When HfTiNb2N4 (Pmm2) (-1.5% biaxial strain in the (001) plane) is calculated with GGA-PBEsol, the d_max from Nb to its first coordination shell is 2.262 Å and the relative change in the (001) interplanar spacing is 1.232 %.
We ran r²SCAN on NbVO₅ (Pmn2₁, No. 31) (uniaxial strain ε = -3% along [010]) and found that its d_max from Nb to its first coordination shell is 1.944 Å and its average transverse strain is 0.536 %.
We ran GGA-PBEsol on FeNbO₄ (Cmmm, No. 65) (biaxial ε∥ = -2%, (001) plane) (remark: not the ground state) and found that its d_max from Nb to its first coordination shell is 1.999 Å and its relative change in the (001) interplanar spacing is 1.343 %.
When YNbO₄ (P2₁/c, No. 14) (uniaxial strain ε = +1.2% along [001]) is calculated with GGA-PBE, the d_max from Nb to its first coordination shell is 2.072 Å and the average transverse strain is -0.397 %.
When TaNbO5 (Pmn21) (-0.75% biaxial strain in the (010) plane) is calculated with GGA-PBEsol, the d_max from Nb to its first coordination shell is 2.199 Å and the relative change in the (010) interplanar spacing is 0.450 %.
We ran PBE+D3(BJ) on Nb2MoReS8 (Pmm2) (-0.8% uniaxial strain along [100]) and found that its d_max from Nb to its first coordination shell is 2.449 Å and its average transverse strain is 0.136 %.
We ran rev-vdW-DF2 on Nb₃MoS₈ (Pmm2, No. 25) (uniaxial strain ε = -1% along [001]) and found that its d_max from Nb to its first coordination shell is 2.473 Å and its average transverse strain is 0.234 %.
When TaVNb₂O₁₀ (P1, No. 1) (biaxial ε∥ = -3%, (010) plane) is calculated with GGA-PBE, the d_max from Nb to its first coordination shell is 2.219 Å and the relative change in the (010) interplanar spacing is 3.154 %.
When NbW₃ (Cmmm, No. 65) (biaxial ε∥ = +1.5%, (001) plane) is calculated with GGA-PBEsol, the d_max from Nb to its first coordination shell is 2.790 Å and the relative change in the (001) interplanar spacing is -1.296 %.
When ordered Ta₁.₅Nb₁.₅C₂N (Pm, No. 6) (uniaxial strain ε = +4.5% along [001]) is calculated with GGA-PBE, the d_max from Nb to its first coordination shell is 2.233 Å and the average transverse strain is -1.274 %.
When ordered Ta₀.₅Nb₀.₅N (Pmm2, No. 25) (biaxial ε∥ = +2%, (010) plane) is calculated with GGA-PBE, the d_max from Nb to its first coordination shell is 2.302 Å and the relative change in the (010) interplanar spacing is -1.011 %.
When NbMoPt₂ (Pm, No. 6) (biaxial ε∥ = -1%, (001) plane) is calculated with r²SCAN, the d_max from Nb to its first coordination shell is 2.962 Å and the relative change in the (001) interplanar spacing is 1.132 %.
When TiNb₃O₈ (Immm, No. 71) (at 8 GPa) is calculated with r²SCAN, the d_max from Nb to its first coordination shell is 2.148 Å and the relative volume change is -2.984 %.
When ordered Ta₀.₅Nb₀.₅P₂ (Cm, No. 8) (uniaxial strain ε = +1.2% along [100]) is calculated with GGA-PBEsol, the d_max from Nb to its first coordination shell is 3.242 Å and the average transverse strain is -0.259 %.
We ran rev-vdW-DF2 on NbWMo2S8 (Pmm2) (-1% uniaxial strain along [010]) and found that its d_max from Nb to its first coordination shell is 2.455 Å and its average transverse strain is 0.042 %.
We ran GGA-PBEsol on NbSnO₄ (Cmmm, No. 65) and found that its d_max from Nb to its first coordination shell is 2.068 Å.
When NbMo (Cmmm) (-1.5% biaxial strain in the (100) plane) is calculated with GGA-PBEsol, the d_max from Nb to its first coordination shell is 2.762 Å and the relative change in the (100) interplanar spacing is 1.175 %.
We ran GGA-PBE on Pb₃HfNb₂O₉ (Cmmm, No. 65) (uniaxial strain ε = +3% along [010]) and found that its d_max from Nb to its first coordination shell is 2.069 Å and its average transverse strain is -1.105 %.
We ran GGA-PBEsol on Nb₂CrSe₄ (C2/m, No. 12) (uniaxial strain ε = -1% along [100]) (remark: doubtful) and found that its d_max from Nb to its first coordination shell is 2.904 Å and its average transverse strain is 0.268 %.
We ran GGA-PBEsol on NbP (Pnma, No. 62) and found that its d_max from Nb to its first coordination shell is 2.663 Å.
When Ta₃Nb₃AsP₅ (Cm, No. 8) (uniaxial strain ε = -3.6% along [001]) is calculated with GGA-PBEsol, the d_max from Nb to its first coordination shell is 2.578 Å and the average transverse strain is 1.265 %.
We ran GGA-PBEsol on TaNbB2 (Amm2) and found that its d_max from Nb to its first coordination shell is 2.557 Å.
We ran r²SCAN on TaNbCN (Pmm2, No. 25) and found that its d_max from Nb to its first coordination shell is 2.256 Å.
When ordered Ta₀.₇₅Nb₀.₂₅C (Cmmm, No. 65) (uniaxial strain ε = +3% along [001]) is calculated with GGA-PBE, the d_max from Nb to its first coordination shell is 2.272 Å and the average transverse strain is -0.713 %.